Compound & Symmetry & Method & Remark & Result \\
\hline
PrNi2Ge2 (praseodymium nickel germanide) & I4/mmm & r2SCAN & - & −ΔE for reaction with Mg(s) 0.17 eV per Mg atom; first-stage gravimetric Mg uptake capacity 14.1 % \\
HfSc$_{2}$N$_{3}$ & #164 & r2SCAN & - & −ΔE for reaction with Mg(s) 0.00 eV per Mg atom; first-stage gravimetric Mg uptake capacity 0.0 % \\
Th2Co2Tl & Cmmm & r2SCAN & - & −ΔE for reaction with Mg(s) 0.01 eV per Mg atom; first-stage gravimetric Mg uptake capacity 8.4 % \\
Ga$_{3}$Ba$_{2}$Ge & #69 & r2SCAN & - & −ΔE for reaction with Mg(s) 0.24 eV per Mg atom; first-stage gravimetric Mg uptake capacity 4.4 % \\
Y2Zn2Te & R-3m & r2SCAN & - & −ΔE for reaction with Mg(s) 0.11 eV per Mg atom; first-stage gravimetric Mg uptake capacity 5.2 % \\
AcCu2Al5 & Immm & r2SCAN & - & −ΔE for reaction with Mg(s) 0.00 eV per Mg atom; first-stage gravimetric Mg uptake capacity 0.0 % \\
Sc$_{7}$SiS$_{5}$ & #63 & r2SCAN & the crystal is unstable & −ΔE for reaction with Mg(s) 0.36 eV per Mg atom \\
ScHf6N & C2/c & r2SCAN & the crystal is unstable & −ΔE for reaction with Mg(s) 0.63 eV per Mg atom \\
PrPd2As2 & I4/mmm & r2SCAN & the crystal is unstable & −ΔE for reaction with Mg(s) 1.43 eV per Mg atom \\
Nb2GaC MAX phase & P63/mmc & r2SCAN & - & −ΔE for reaction with Mg(s) 0.01 eV per Mg atom; first-stage gravimetric Mg uptake capacity 12.6 % \\
Y5Tl2Al2 & Cmce & r2SCAN & the crystal is unstable & −ΔE for reaction with Mg(s) 0.32 eV per Mg atom \\
NaWO3 & Pm-3m & r2SCAN & the crystal is unstable & −ΔE for reaction with Mg(s) 2.89 eV per Mg atom \\
TiZr$_{3}$N & #11 & r2SCAN & the crystal is unstable & −ΔE for reaction with Mg(s) 0.48 eV per Mg atom \\
Co$_{2}$Sc$_{6}$Si & #71 & r2SCAN & the crystal is unstable & −ΔE for reaction with Mg(s) 0.71 eV per Mg atom \\
Zr$_{3}$N$_{2}$ & #167 & r2SCAN & - & −ΔE for reaction with Mg(s) 0.00 eV per Mg atom; first-stage gravimetric Mg uptake capacity 0.0 % \\
B3 magnesium sulphide & - & r2SCAN+rVV10 & - & −ΔE for reaction with Mg(s) 0.00 eV per Mg atom; first-stage gravimetric Mg uptake capacity 0.0 % \\
MgWRh2 & Fm-3m & r2SCAN & the crystal is unstable & −ΔE for reaction with Mg(s) 2.22 eV per Mg atom \\
AgIr$_{5}$La$_{8}$ & #82 & r2SCAN & the crystal is unstable & −ΔE for reaction with Mg(s) 0.44 eV per Mg atom \\
Hf$_{2}$Te & #194 & r2SCAN & the crystal is unstable & −ΔE for reaction with Mg(s) 0.63 eV per Mg atom \\
Hf2N & P42/mnm & r2SCAN & - & −ΔE for reaction with Mg(s) 0.00 eV per Mg atom; first-stage gravimetric Mg uptake capacity 0.0 % \\
Cu$_{3}$Sr$_{2}$O$_{5}$ & #65 & r2SCAN+rVV10 & the crystal is unstable & −ΔE for reaction with Mg(s) 4.51 eV per Mg atom \\
nickelphosphide (trinickel phosphide) & - & r2SCAN & - & −ΔE for reaction with Mg(s) 0.99 eV per Mg atom; first-stage gravimetric Mg uptake capacity 3.8 % \\
MgLa$_{3}$N & #221 & r2SCAN & - & −ΔE for reaction with Mg(s) 0.15 eV per Mg atom; first-stage gravimetric Mg uptake capacity 26.7 % \\
SnSc$_{2}$ & #62 & r2SCAN & the crystal is unstable & −ΔE for reaction with Mg(s) 0.44 eV per Mg atom \\